DFT results

orthorhombic GdTi<sub>2</sub>O<sub>5</sub> [Pbam] by r2SCAN+U => linear pressure coefficient of E<sub>g</sub> -14.6 meV/GPa, calculated V(dE_g/dV) 2.24 eV, calculated derivative of the smallest direct gap with respect to ln V 1.93 eV, d ln μ/d ln V of the magnetic moment μ 0.08, K 154 GPa
orthorhombic CuCoF<sub>4</sub> [Cmmm] by r2SCAN+U => linear pressure coefficient of E<sub>g</sub> -1.7 meV/GPa, calculated V(dE_g/dV) 0.21 eV, calculated derivative of the smallest direct gap with respect to ln V 0.20 eV, d ln μ/d ln V of the magnetic moment μ 0.07, K 121 GPa